Simulation summary

MACE-MPA-0 (machine-learned potential) run on Sr2AgPdNi8 in No. 187 finished: bulk elastic modulus = 96 GPa
PET-MAD-S 1.6 (machine-learned potential) run on Ba2ZnAl in No. 160 finished: bulk elastic modulus = 10 GPa